Calculated properties

r2SCAN+rVV10 predicts that the etch step (*Si)2(*SiI)SiI + HCl(g) → (*Si)2SiICl + *SiHI (HCl breaking the Si-Si dimer bond) on silicon (100) surface in the 2×1 reconstruction with one iodine atom at each end of every dimer (A<sub>cell</sub> = 1.18 nm²) (remark: includes the strain of a crowded layer) has a change in the cell's outward dipole (at the transition state, from the surface before the step) of -0.06 e Å, a Hirshfeld charge of the reacting Cl atom (at the transition state) of -0.15 e, a Hirshfeld charge of the reacting H atom (at the transition state) of -0.04 e and a change in the cell's outward dipole (with the products adsorbed, from the surface before the step) of 0.01 e Å. rev-vdW-DF2 gives SiH adsorbed on a silicon-terminated Mo<sub>3</sub>Si(110) slab precovered with 5.9 oxygen atoms per nm² (slab cell with a surface area of 1.35 nm²) a net Bader charge on the adsorbate of -0.10 e, a work function change on adsorption of -0.03 eV and a highest harmonic wavenumber of the adsorbate of 2135 cm-1. r2SCAN+rVV10 gives the band of the Hf-N stretch of N bonded to two C and Hf (mixed with the rock of CH3 bonded to N; 2 modes per cell) at the reacting site after the step N-H* + Hf(NMe2)4 → N-Hf(NMe2)3* + HNMe2 on (10-10) surface of β-Si<sub>3</sub>N<sub>4</sub> bearing 4.5 NH<sub>2</sub> and 4.5 NH per square nanometer (1.3 nm² per periodic cell) (remark: not checked against measurements; the product may have lower forms; less sure, as it couples to atoms that were held) an infrared intensity (per cell, field normal to the surface) of 12 km/mol. DD-PBE0 on HSE06 geometries predicts that Zr on La's site next to interstitial O in hexagonal La2O3 in P-3m1 (charge 0, spin 1/2, about Cs symmetry, nucleus: La with 7 O at 2.33 to 2.91 Å, 5.29 Å from the atom with the most spin) (remark: this charge is never the stable one; the isotropic part lacks core polarization) has an isotropic ¹³⁹La hyperfine coupling a of -5.71 MHz and an axial ¹³⁹La hyperfine coupling b (A∥ = a + 2b) of 0.42 MHz. hybrid DFT (HSE06) predicts that H at V_O in a-InGaSnZnO (In:Ga:Sn:Zn = 2:1:1:2 at.) (mean across sites) (remark: a learned potential made the glass; not checked against measurements; in r2SCAN it would probably ionise first at some sites) has a lowest single-hop barrier (charge +1, from H on metal to a hydroxyl) of 1.31 eV. DFT (r2SCAN) predicts that a carbon self-interstitial paired with silicon-site vanadium in 4H-silicon carbide in P6<sub>3</sub>mc (4H polytype, charge +3, on the Si site with 4 C at 1.88 to 1.89 Å, atom: Si with 4 C at 1.83 to 2.31 Å and 1 V at 2.55 Å, 2.6 Å from the defect) has a Bader charge of Si (ground state) of 2.53 e and a change in the Bader charge of Si (from the perfect crystal) of -0.20 e. DFT (r2SCAN) gives an H atom (neighbours Ga at 1.54 Å (which has 3 O); nearest O at 2.48 and 2.61 Å) at interstitial H (charge -1; as H on metal; nearest metals Ga at 1.5 Å, Ga at 2.5 Å, Ga at 2.8 Å, Ga at 3.0 Å and Ga at 3.2 Å) in amorphous Ga2O3 (remark: such values missed their lab check, which had only other elements; a learned potential made the glass; usually not the lowest form at this charge; includes a lasting rearrangement of the glass) a quadrupole coupling C_Q of ²H of 0.082 MHz and a field-gradient asymmetry η of 0.09. hybrid DFT (HSE06) predicts that substitutional Re on the In site in freestanding InSe monolayer (remark: the defect holds the carrier little better than the perfect sheet does; such values missed their lab check) has a transition level above valence band (+2/+1) of -0.19 eV, a transition level below conduction band (+2/+1) of 2.46 eV and a transition level relative to the vacuum level (+2/+1) of -6.62 eV.